DFT results

Ge2N8Si3Sn (No. 6) by DFT (PBEsol) => mixing enthalpy with respect to P21/m Si2GeN4 and P21/m Sn2GeN4 64.98 meV atom⁻¹